{"compound": "Mg4VO5", "space_group": "I4/m", "method": "r²SCAN+U", "lowest optic-mode frequency ω_opt,min [cm⁻¹]": 272}
{"compound": "Li2SiSe3", "space_group": "Cmc21", "method": "r²SCAN+D4", "lowest optic-mode frequency ω_opt,min [cm⁻¹]": 54, "highest Γ-point phonon frequency including LO–TO splitting [cm⁻¹]": 499, "total width Δω of the hyperbolic spectral ranges [cm⁻¹]": 130, "lowest polar phonon frequency [cm⁻¹]": 296}
{"compound": "LaDyO3", "space_group": "Pnma", "method": "r²SCAN+rVV10", "lowest optic-mode frequency ω_opt,min [cm⁻¹]": 59, "highest Γ-point phonon frequency including LO–TO splitting [cm⁻¹]": 624, "total width Δω of the hyperbolic spectral ranges [cm⁻¹]": 369, "lowest polar phonon frequency [cm⁻¹]": 59}
{"compound": "NaCeMo2O8", "space_group": "I-4", "method": "r²SCAN+U", "lowest optic-mode frequency ω_opt,min [cm⁻¹]": 99}